Simulation summary

The (001) facet of SrY<sub>2</sub>Ni<sub>4</sub>Ga<sub>2</sub> (C2/m) (film thickness 7.8 Å) was studied in LDA, where its work function equals 3.32 eV. The (10-10) facet of MgScAu<sub>2</sub> (P6<sub>3</sub>/mmc) (film thickness 11.8 Å) was studied in HSE, where its work function equals 3.88 eV. Within HISS, the (10-11) facet of Au<sub>6</sub>AgSn<sub>8</sub> (R-3) (film thickness 13.1 Å) is found to have a work function of 4.51 eV. The (100) facet of Sc<sub>5</sub>SiTe<sub>4</sub> (I4/m) (film thickness 4.5 Å) was studied in GGA-PBEsol, where its work function equals 3.60 eV.